First-principles data

melt-quenched amorphous InGaZnO4 (quench rate 3 K/ps), Ga atom (bonded to 5 O; 3.00 Å from the defect) at an O vacancy holding two H (charge 0; as two H on metals; the missing O was bonded to 3 In and 1 Zn; nearest metals Zn at 1.9 Å, In at 2.2 Å, In at 2.2 Å, In at 2.3 Å and Ga at 3.1 Å) by DFT (r2SCAN) (remark: such values missed their lab check; a learned potential made the glass) → ⁷¹Ga quadrupolar coupling constant C_Q -17.6 MHz, quadrupole asymmetry parameter η 0.63